formula & case & method & remark & infrared intensity (per cell, field normal to the surface) [km/mol] \\
\hline
clean silicon (100) surface with p(2×2) dimer buckling & band of the Si-Cl stretch of Cl bonded to Si (one mode per cell) at the reacting site before the step HfCl3* → HfCl2* + Cl* (earlier: HfCl4 dissociates at its bond to Cl), simulation cell of 1.2 nm² & r²SCAN+rVV10 & not checked against measurements & 17 \\
(101)-oriented alpha-cristobalite SiO$_2$ with 4.9 Q3 Si-OH surface sites per nm² & band of the Si-O stretch of OH bonded to Si (the lower in wavenumber of 2 such; one mode per cell) at the reacting site after the step O-Ru(EtCp)* + N2H4 → O-Ru(NHNH2)* + EtCpH (earlier: Ru(EtCp)(dmpd) binds at O-H and loses dmpd as Hdmpd; dmpd = 2,4-dimethylpentadienyl), simulation cell of 1.6 nm² & rev-vdW-DF2 & not checked against measurements; the product may have lower forms & 34 \\
bare Si$_{0.25}$Ge$_{0.75}$(001)-2×1 & band of the Si-H stretch of SiH bonded to two Ge and Si (one mode per cell) at the reacting site after the step AsH3(g) → AsH2* + H* (at the two atoms of one dimer (bare Si and bare Si)), simulation cell of 2.5 nm² & r²SCAN+rVV10 & not checked against measurements; the product may have lower forms & 14 \\
Mo(110) (clean) & band of the bend of CH bonded to two C and Mo (mixed with the C-C stretch of CH bonded to two C and Mo; bend of CH bonded to two C and two Mo; the highest in wavenumber of 3 such; one mode per cell) at the reacting site after the step C5H5* → C5H4* + H* (earlier: Cp is adsorbed alone), simulation cell of 1.1 nm² & DFT (PBEsol) & not checked against measurements; the product may have lower forms & 0.8 \\
Ru(0001) (clean) & band of the skeletal bend at C bonded to Ni and O (mixed with the skeletal bend at Ni bonded to three C and three Ru; 2 modes per cell) at the reacting site after the step Ni(CO)4 → Ni(CO)3* + CO*, simulation cell of 1.0 nm² & r²SCAN+rVV10 & not checked against measurements; the product may have lower forms & 0.0 \\
(0001) surface of β-Si$_3$N$_4$ bearing 6.0 NH$_2$ and 6.0 NH per square nanometer & band of the antisymmetric N-C stretch of CH3 bonded to N (2 modes per cell) at the reacting site before the step N-Hf(NH2)(NMe2)2* + NH3 → N-Hf(NH2)2(NMe2)* + HNMe2 (earlier: Hf(NMe2)4 binds at N-H and loses NMe2 as HNMe2, then NH3 replaces the grafted group's NMe2 with NH2, releasing HNMe2), simulation cell of 1.5 nm² & DFT (PBEsol) & not checked against measurements & 12 \\
bare α-Al2O3(0001) & band of the umbrella of CH3 bonded to N (3 modes per cell) at the reacting site after the step SiMe2(NMe2)2 → SiMe2(NMe2)* + NMe2*, 1.4 nm² cell & DFT (PBEsol) & not checked against measurements; other bonds also changed, which the equation doesn't show; the product may have lower forms & 0.8 \\
Ir(111) (clean) & band of the bend of CH bonded to two C and Ru (the 6th highest in wavenumber of 6 such; 3 modes per cell) at the reacting site after the step RuCp2 → Ru(C5H5)* + C5H5*, simulation cell of 1.0 nm² & r²SCAN+rVV10 & not checked against measurements; the product may have lower forms & 27 \\